Calculated properties

[SCAN] Sc2In2AlN5 (C2/m, monoclinic), uniaxial strain ε = +1.5% along [010]: calculated band gap = 1.93 eV
[B3LYP] SrMg2N2 (P4mm, tetragonal), uniaxial strain ε = -1% along [100]: calculated band gap = 2.68 eV
[LDA (VWN)+SOC] HfSnS4 (P-3m1): calculated band gap = 0.70 eV
[HSEsol] AlVC2 (R3m, rhombohedral): calculated band gap = 1.35 eV
[DFT (PBE)] InAlN2 (R3m): calculated band gap = 0.75 eV; vs expt.: Al0.5In0.5N (alloy, wurtzite, P63mc): optical gap = 2.56 eV (film, sputtered on sapphire, degenerate n-type 10^20-10^21 cm-3, Burstein-Moss shifted)
[HSE06 hybrid DFT] Cd4Te3Se (P-43m, cubic): calculated band gap = 1.30 eV
[PBE0@PBE] WMo3S6Se2 (Pm, monoclinic), uniaxial strain ε = -0.5% along [010]: calculated band gap = 2.02 eV
[HSE06 hybrid DFT] PbCdS2 (R-3m), on the lattice of PbCdSe2: calculated band gap = 1.63 eV
[HSE06@PBE] Sb2STe2 (R3m, rhombohedral) (remark: doubtful: the k-points may have missed a band edge, or a crossing of bands): calculated band gap = 0.64 eV
[PBEsol0] Cd4Zn2S3Se3 (P3m1, trigonal): calculated band gap = 2.31 eV
[r2SCAN+D4] InGa4AlAs6 (R3, rhombohedral): calculated band gap = 0.87 eV
[DFT-LDA] hcp ruthenium, biaxially strained by -0.5% in the (0001) plane: calculated band gap = 0.00 eV; vs expt.: unstrained Ru (hexagonal, P63/mmc): band gap = 0 eV (a metal, no gap)